{"formula": "tantalum niobium vanadium nitride TaNb2VN4", "sg": "Pmm2, #25", "case": "at 9 GPa", "xc": "r²SCAN", "d_max from Ta to its first coordination shell [angstrom]": 2.164, "volumetric change [%]": -2.505}
{"formula": "Ta-Mo compound Ta3Mo5", "sg": "Imm2, #44", "case": "at 2 GPa", "xc": "r²SCAN", "d_max from Ta to its first coordination shell [angstrom]": 3.228, "volumetric change [%]": -0.789}
{"formula": "tantalum selenide TaSe5", "sg": "Cmcm, #63", "xc": "r2SCAN+D3(BJ)", "d_max from Ta to its first coordination shell [angstrom]": 2.673}
{"formula": "ZrTa4Mo", "sg": "Amm2", "case": "+3% biaxial strain in the (010) plane", "xc": "r²SCAN", "d_max from Ta to its first coordination shell [angstrom]": 3.615, "(010) out-of-plane strain [%]": -3.847}
{"formula": "Ta-Mo-Ir compound Ta4Mo3Ir", "sg": "Pmmm, #47", "xc": "r²SCAN", "d_max from Ta to its first coordination shell [angstrom]": 2.815}
{"formula": "tantalum molybdenum selenide TaMo4Se10", "sg": "P1, #1", "xc": "r2SCAN+D3(BJ)", "d_max from Ta to its first coordination shell [angstrom]": 2.570}